When trigonal W₂MoTe₄Se₂ in P3m1, #156 is calculated with r2SCAN+rVV10 and r2SCAN, the mean electronic permittivity is 13.38.